First-principles data

- Ge at the coincidence interface of Cu(111) with two sheets of graphene, one solute atom per 0.66 nm², matched at 12:13 surface cells, rotated by 16.1°, graphene strained by -1.5% and -1.5%: r2SCAN+rVV10 (remark: not checked against measurements; an idealized interface, with no sites tried inside the graphene) free-surface segregation energy from a substitutional site in bulk Cu (negative if bound) (solute on the graphene fracture surface) 3.58 eV
- slab model of the orthorhombic Pca21 HfO2 (011) surface (free-standing, 8 cation layers), 1 by 2 cell, polar axis c, positive face takes up 3 OH⁻ and negative face an equal number of H⁺ per 74 Å² cell: one-shot HSE06 on r2SCAN+rVV10 orbitals and geometries (remark: not checked against measurements; the bare film is only metastable; it may have no barrier to the lower form; sensitive to the arrangement of H; only metastable) change in ionisation energy from the bare film (from the bulk band edge, mean of both faces) 0.46 eV
- adlayer of NiCp on Al-terminated NiAl(100), simulation cell of 1.0 nm² in the surface plane: rev-vdW-DF2 (remark: not checked against measurements) mean formation energy per adsorbate (1.0 per nm², against Ni(s), CH4(g) and H2(g)) 3.52 eV, mean formation energy per adsorbate (2.0 per nm², against Ni(s), CH4(g) and H2(g)) 3.62 eV, mean formation energy per adsorbate (3.0 per nm², against Ni(s), CH4(g) and H2(g)) 3.73 eV, mean formation energy per adsorbate (4.0 per nm², against Ni(s), CH4(g) and H2(g)) 4.24 eV
- Si vacancy with added 3 H near the interface of SiO2 on the polar faces of 4H-SiC, d = 0.7 Å into 4H-SiC, interface 1: SiO2/Si-face 4H-SiC(0001): HSE06 hybrid DFT (remark: one site in one model; the defect moves or rebonds away from this site; includes a wider rearrangement of the stack; not checked against measurements) passivation reaction energy (negative if exothermic) exchanging atoms with H2 molecules (Fermi level at mid-gap of 4H-SiC) -3.96 eV
- RuO2 (P42/mnm, #136), interstitial boron diffusion: PBEsol on rescaled r2SCAN geometries (remark: not checked against measurements; run without spin, though r2SCAN would give the crystal moments) migration barrier for diffusion along [001] (without zero-point energy) 1.33 eV, migration barrier for diffusion along [001] (with zero-point energy from r2SCAN) 1.29 eV
- H2* → 2 H* on Al/Sc-terminated Al3Sc(111) with 8.6 CH3 per nm² preadsorbed, simulation cell of 1.16 nm² in the surface plane: rev-vdW-DF2 H-H distance in the transition state (breaking bond) 1.13 Å, magnitude of the transition state's imaginary frequency (rigid slab) 1062 cm-1, net Bader charge on the adsorbate in the transition state -0.74 e, zero-point correction to the forward barrier -0.01 eV
- Si at the coincidence boundary between Ir (111) and TiN (001), Γ = 1/1.02 atoms/nm², 16:11 interface supercell, twisted by 4.3°, TiN lattice strained 3.6% and 0.3%: r2SCAN meta-GGA (remark: not checked against measurements; an idealized interface, with no sites tried inside the TiN) free-surface segregation energy from a substitutional site in bulk Ir (negative if bound) (solute on the Ir fracture surface) -0.94 eV
- *SiI3OH → *SiI3 + *OH on the Si-terminated (110) facet of Mo5Si3: harmonic transition-state theory on RPBE//rev-vdW-DF2 (remark: the path may rise further; only an estimate, as no saddle converged) log10 of the backward rate constant in s⁻¹ (300 °C, per site at unit coverages) 7.7, log10 of the reaction probability per collision from the gas (300 °C) -9.8
- c-BAs, vacancy–zirconium complex (Va_B–Zr_B), lowest-energy state along the hop path: DFT (PBEsol) (remark: a rival form or path lies close; not checked against measurements) lowest principal value of the elastic dipole (positive if it expands the crystal) (charge -2, Fermi level at the valence band top) -3.6 eV, middle principal value of the elastic dipole (positive if it expands the crystal) (charge -2, Fermi level at the valence band top) 20.0 eV, highest principal value of the elastic dipole (positive if it expands the crystal) (charge -2, Fermi level at the valence band top) 21.7 eV
- zinc-blende GaAs (F-43m, #216), silicon–oxygen complex (Si_As–O_As), charge -1, spin 1/2, about C1 symmetry, nucleus: Si with 4 Ga at 2.37 to 2.42 Å, part of the defect, 4.53 Å from the atom with the most spin: PBEsol on HSE06 geometries (remark: this charge is never the stable one) net spin on the atom (in its Voronoi cell) 0.011 electrons
- Sn at the symmetric (11-23)[1-100] tilt GB in Ru (hcp), substitutional at Ru site, 3.63 solute atoms/nm²: r2SCAN meta-GGA shortest Sn-Ru distance 2.67 Å, Bader charge of the Sn solute 0.62 e, expansion normal to the boundary, relative to the clean one 0.13 Å
- fluorinated (-111) facet of m-ZrO2 carrying 18.0 F per square nanometre, reaction Zr* + 4 F* + 2 CF3COOH(g) → Zr vacancy + ZrF2(CF3COO)2(g) + 2 HF(g) at a top Zr atom (originally bonded to 6 F; already out on the surface, 6.4 Å from its lattice site), rebuilt surface structure, A_cell = 1.33 nm²: RPBE//r2SCAN+rVV10 (remark: r2SCAN+rVV10 missed its lab check on which materials etch; the surface has many rebuilt forms, and lower ones may exist; the surface is metastable, as it has a lower form) overall reaction energy per atom removed 1.81 eV